Formula; Symmetry; System; Functional; Remark; Result
Ba4B2ON4; Cmce; Co on Ba's site, site 8f at 0 0.19 0.31; r2SCAN with HSE06 band edges; -; transition level above valence band (+2/+1) 0.40 eV
Dy2OS2; Pnma, orthorhombic; O on the S site, Wyckoff position 4c at (0.4, 0.25, 0.01), growth conditions giving the defect its lowest formation energy; r2SCAN with HSE06 band edges; -; "formation energy with Fermi level at valence band top (charge +1) 1.01 eV; formation energy with Fermi level at valence band top (charge 0) 1.24 eV"
amorphous Al0.9Ba0.1O1.05N0.26/4H-SiC interface; -; -; r2SCAN; a learned potential made the glass; "insulator density 3.263 g/cm³; insulator's optical permittivity 3.023"
Cr2Pd6Pt; Fmmm; -; r2SCAN; -; "field gradient Vzz (Pt) -2.51 ×10²¹ V/m²; field gradient's asymmetry (Pt) 0.46"
BaIn11Ga; C2/m, monoclinic; -; r2SCAN; -; energy above hull 69 meV/atom
MnOF2; P21/c; -; HSE06; -; "sizes of the largest moments within atomic spheres (Mn) 3.99 μB; sizes of the largest moments within atomic spheres (O) 0.47 μB"
koettigite (Zn3(AsO4)2·8H2O); -; evaluated at temperature T = 300 K; r2SCAN+rVV10; -; "four phonon percent of heat carrying phonons scattering 6; tunnelling percent of conductivity 16"
gamma-manganese selenide; -; -; r2SCAN; -; "rms displacement along one axis at 0 K (Mn) 0.053 Å; rms displacement along one axis at 0 K (Se) 0.047 Å"
Ce2CdO2Se2; P42/nmc, tetragonal; -; r2SCAN; -; "field gradient Vzz (Cd) -3.96 ×10²¹ V/m²; field gradient's asymmetry (Cd) 0.01; field gradient Vzz (O) -0.57 ×10²¹ V/m²; field gradient's asymmetry (O) 0.92; quadrupole coupling size (O) 0.352 MHz; highest NQR line (O) 0.094 MHz"
Mn2Ir6B; Fm-3m, cubic; -; r2SCAN; -; "field gradient Vzz (Ir) -13.3 ×10²¹ V/m²; field gradient's asymmetry (Ir) 0.00"
TaPd2Pt; I-4m2, tetragonal; -; r2SCAN; -; "field gradient Vzz (Pt) -2.12 ×10²¹ V/m²; field gradient's asymmetry (Pt) 0.00"
Hf4AuPN2; P-6m2, hexagonal; -; r2SCAN; -; "field gradient Vzz (Au) -57.3 ×10²¹ V/m²; field gradient's asymmetry (Au) 0.00; quadrupole coupling size (Au) 758 MHz; highest NQR line (Au) 379 MHz"
MnInCrSe3; Cmcm, orthorhombic; -; r2SCAN with spin–orbit coupling; -; "orbital moments (spins along a, Mn) 0.022 μB; orbital moments (spins along a, Cr) -0.002 μB; orbital moments (spins along b, Mn) 0.020 μB; orbital moments (spins along b, Cr) 0.001 μB"
Sr2Ca3Ga2; C2/m, monoclinic; -; r2SCAN; -; "field gradient Vzz (Sr) 2.93 ×10²¹ V/m²; field gradient's asymmetry (Sr) 0.54; quadrupole coupling size (Sr) 21.6 MHz; highest NQR line (Sr) 3.52 MHz; field gradient Vzz (Ga) 6.04 ×10²¹ V/m²; field gradient's asymmetry (Ga) 0.89"
indium monosulfide (InS); P63/mmc, hexagonal; -; r2SCAN with spin–orbit coupling; -; undoped Seebeck coefficient with scattering by density of states (600 K) -1027 μV/K
CrMnFeGe; I-4m2, tetragonal; -; r2SCAN; -; formation energy -0.03 eV/atom
Ca2IrSi2; P4/mbm, tetragonal; -; r2SCAN; -; "quadrupole coupling size (Ir) 761 MHz; highest NQR line (Ir) 381 MHz; field gradient Vzz (Si) -1.77 ×10²¹ V/m²; field gradient's asymmetry (Si) 0.41"
NiMnTe4; P2/m, monoclinic; -; r2SCAN with spin–orbit coupling; -; "orbital moments (spins along [1 0 0.21], Ni) 0.008 μB; orbital moments (spins along [1 0 0.21], Mn) 0.062 μB; orbital moments (spins along [−0.30 0 1], Ni) 0.006 μB; orbital moments (spins along [−0.30 0 1], Mn) 0.051 μB"
Fm-3m PbF2(111)/R-3m RbLaS2(0001) heterojunction; -; -; r2SCAN+rVV10 with HSE06 band edges; this method missed its lab check; conduction offset (film less substrate) -1.66 eV
Mg8IrIn2; Immm, orthorhombic; 193Ir Mössbauer spectrum; r2SCAN; -; "quadrupole splitting (Ir) -1.92 mm/s; field gradient Vzz (Ir) -12.3 ×10²¹ V/m²; field gradient's asymmetry (Ir) 0.25"
Tm(OH)2Cl; P21/m, monoclinic; evaluated at temperature T = 300 K; r2SCAN+rVV10; -; heat capacity weighted anharmonic linewidth percent of frequency 1.8
I-42d AgGaTe2(110)/Fm-3m PbSe(110) heterojunction; -; -; r2SCAN+rVV10 with HSE06 band edges; this method missed its lab check; "valence offset (film less substrate) 0.00 eV; conduction offset (film less substrate) 0.91 eV"
nevskite (BiSe); P-3m1; holes; HSE06 with spin–orbit coupling; -; Seebeck coefficient at 600 K (doping 1e+20 per cm³) 4 μV/K
P63/m Si3N4(10-10) on R-3m GeSb2Te4(0001); -; -; r2SCAN+rVV10 with HSE06 band edges; this method missed its lab check; conduction offset (film less substrate) 3.77 eV
GaOsO4; I41md; -; r2SCAN; -; "field gradient Vzz (Os) -9.96 ×10²¹ V/m²; field gradient's asymmetry (Os) 0.80"
La12Co6Te; Im-3, cubic; -; r2SCAN; -; mean spins by Hirshfeld partitioning (Co) 0.77 μB
half-Heusler NbRuSb; F-43m, cubic; -; GW (G0W0 from r2SCAN); -; theoretical band gap with spin-orbit coupling 0.64 eV
half-Heusler TiIrSn; -; -; r2SCAN; -; "Curie temperature 305 K; mean field temperature 414 K; Curie Weiss temperature 414 K"
CuRhSnS4; Imma, orthorhombic; hole transport; HSE06 with spin–orbit coupling; -; "Seebeck coefficient at 300 K (doping 1e+18 per cm³) 603 μV/K; Seebeck coefficient at 300 K (doping 1e+19 per cm³) 406 μV/K; Seebeck coefficient at 300 K (doping 1e+20 per cm³) 220 μV/K; Seebeck coefficient at 300 K (doping 1e+21 per cm³) 96 μV/K"
F-43m BeTe(100)/I-42d ZnSnAs2(100) heterojunction, fit 3; -; -; r2SCAN+rVV10 with HSE06 band edges; not checked against measurements; "valence offset (film less substrate) -0.24 eV; conduction offset (film less substrate) 1.50 eV"
Ti3Sn7O20; Cmmm; Al on Sn's site, site 2c at 0.5 0 0.5, in the growth that favours it most; r2SCAN with HSE06 band edges; further charges may be stable; formation energy with Fermi level at valence band top (charge 0) 2.08 eV
NaSr2AmTi4O12; P-42m, tetragonal; -; r2SCAN; -; "field gradient Vzz (Na) -0.44 ×10²¹ V/m²; field gradient's asymmetry (Na) 0.12; quadrupole coupling size (Na) 1.12 MHz; highest NQR line (Na) 0.560 MHz; field gradient Vzz (Ti) -1.60 ×10²¹ V/m²; field gradient's asymmetry (Ti) 0.53"